{"compound": "Sc3GeN", "space_group": "Pm-3m", "method": "r²SCAN", "average Bader volume of Sc [Å3]": 11.5, "average Bader volume of Ge [Å3]": 33.9, "average Bader volume of N [Å3]": 13.9}
{"compound": "Li2MgGeS4", "space_group": "Pmn21", "method": "r²SCAN", "average Bader volume of Li [Å3]": 3.6, "average Bader volume of Mg [Å3]": 6.5, "average Bader volume of Ge [Å3]": 12.8, "average Bader volume of S [Å3]": 35.0}
{"compound": "C19H13NO", "space_group": "P-1", "method": "r²SCAN+rVV10", "average Bader volume of C [Å3]": 10.4, "average Bader volume of H [Å3]": 6.3, "average Bader volume of O [Å3]": 18.3, "average Bader volume of N [Å3]": 11.3}
{"compound": "C8H5CuN2O2", "space_group": "No. 14", "method": "r²SCAN+rVV10", "average Bader volume of Cu [Å3]": 14.8, "average Bader volume of C [Å3]": 8.7, "average Bader volume of O [Å3]": 15.2, "average Bader volume of N [Å3]": 11.8, "average Bader volume of H [Å3]": 5.8}
{"compound": "Bi2Pd8Se", "space_group": "No. 12", "method": "r²SCAN", "average Bader volume of Pd [Å3]": 16.8, "average Bader volume of Bi [Å3]": 20.0, "average Bader volume of Se [Å3]": 15.7}
{"compound": "Co4Hf3Mg", "space_group": "No. 166", "method": "r²SCAN", "average Bader volume of Mg [Å3]": 5.3, "average Bader volume of Hf [Å3]": 14.0, "average Bader volume of Co [Å3]": 18.5}
{"compound": "FeLuB4", "space_group": "No. 55", "method": "r²SCAN", "average Bader volume of Lu [Å3]": 11.7, "average Bader volume of Fe [Å3]": 9.5, "average Bader volume of B [Å3]": 8.4}
{"compound": "Ru2LaCaGe2", "space_group": "No. 99", "method": "r²SCAN", "average Bader volume of Ca [Å3]": 15.1, "average Bader volume of La [Å3]": 25.5, "average Bader volume of Ru [Å3]": 19.2, "average Bader volume of Ge [Å3]": 24.7}
{"compound": "CaMoO4", "space_group": "I41/amd", "method": "r²SCAN", "average Bader volume of Ca [Å3]": 11.8, "average Bader volume of Mo [Å3]": 10.9, "average Bader volume of O [Å3]": 16.7}
{"compound": "Cu2AgTl2F7", "space_group": "No. 139", "method": "r²SCAN+U", "average Bader volume of Tl [Å3]": 28.1, "average Bader volume of Ag [Å3]": 18.8, "average Bader volume of Cu [Å3]": 8.3, "average Bader volume of F [Å3]": 12.6}
{"compound": "Pt2RuY3", "space_group": "No. 65", "method": "r²SCAN", "average Bader volume of Y [Å3]": 14.3, "average Bader volume of Ru [Å3]": 25.5, "average Bader volume of Pt [Å3]": 27.4}
{"compound": "Na4YbGe2Se6", "space_group": "C2", "method": "r²SCAN", "average Bader volume of Na [Å3]": 9.9, "average Bader volume of Yb [Å3]": 17.6, "average Bader volume of Ge [Å3]": 16.6, "average Bader volume of Se [Å3]": 39.2}
{"compound": "C13H11BF2N2O", "space_group": "No. 2", "method": "r²SCAN+rVV10", "average Bader volume of C [Å3]": 10.5, "average Bader volume of H [Å3]": 6.2, "average Bader volume of B [Å3]": 1.1, "average Bader volume of O [Å3]": 14.6, "average Bader volume of N [Å3]": 13.8, "average Bader volume of F [Å3]": 17.1}
{"compound": "Sr2MgGa2", "space_group": "C2/m", "method": "r²SCAN", "average Bader volume of Sr [Å3]": 22.9, "average Bader volume of Mg [Å3]": 11.8, "average Bader volume of Ga [Å3]": 43.0}
{"compound": "Au3Mg5Sr", "space_group": "No. 63", "method": "r²SCAN", "average Bader volume of Sr [Å3]": 22.6, "average Bader volume of Mg [Å3]": 7.7, "average Bader volume of Au [Å3]": 48.4}
{"compound": "Bi3RhSr", "space_group": "No. 31", "method": "r²SCAN+rVV10", "average Bader volume of Sr [Å3]": 20.5, "average Bader volume of Rh [Å3]": 22.9, "average Bader volume of Bi [Å3]": 33.2}
{"compound": "NaAsP2O8", "space_group": "No. 12", "method": "r²SCAN", "average Bader volume of Na [Å3]": 9.3, "average Bader volume of As [Å3]": 5.5, "average Bader volume of P [Å3]": 2.9, "average Bader volume of O [Å3]": 14.8}
{"compound": "Sn3Au7Gd3", "space_group": "No. 176", "method": "r²SCAN", "average Bader volume of Gd [Å3]": 17.2, "average Bader volume of Au [Å3]": 23.1, "average Bader volume of Sn [Å3]": 22.4}
{"compound": "IrNa3H6", "space_group": "No. 62", "method": "r²SCAN", "average Bader volume of Na [Å3]": 9.7, "average Bader volume of Ir [Å3]": 21.5, "average Bader volume of H [Å3]": 10.7}
{"compound": "PuCs2F6", "space_group": "No. 164", "method": "r²SCAN+U", "average Bader volume of Cs [Å3]": 34.5, "average Bader volume of Pu [Å3]": 16.3, "average Bader volume of F [Å3]": 16.9}
{"compound": "Co2Pt3Zn", "space_group": "P4/mmm", "method": "r²SCAN", "average Bader volume of Co [Å3]": 10.0, "average Bader volume of Pt [Å3]": 17.2, "average Bader volume of Zn [Å3]": 10.1}
{"compound": "AgPd2Ca2", "space_group": "No. 15", "method": "r²SCAN", "average Bader volume of Ca [Å3]": 14.4, "average Bader volume of Pd [Å3]": 26.7, "average Bader volume of Ag [Å3]": 26.2}
{"compound": "Zn2TaMoO6", "space_group": "P21/m", "method": "r²SCAN+U", "average Bader volume of Zn [Å3]": 9.4, "average Bader volume of Ta [Å3]": 9.0, "average Bader volume of Mo [Å3]": 12.2, "average Bader volume of O [Å3]": 11.5}
{"compound": "ScSrLiF6", "space_group": "No. 163", "method": "r²SCAN", "average Bader volume of Li [Å3]": 2.9, "average Bader volume of Sr [Å3]": 17.6, "average Bader volume of Sc [Å3]": 8.1, "average Bader volume of F [Å3]": 16.3}